First-principles data

gaseous HfF4(NH3), name: amminetetrafluorohafnium; binary-encounter-Bethe (BEB) theory on G0W0 levels//ωB97X-D3(BJ) (remark: not checked against measurements); total electron-impact ionization cross section at 200 eV: 10.2 Å²; total electron-impact ionization cross section at 500 eV: 6.65 Å²; total electron-impact ionization cross section at 1000 eV: 4.21 Å²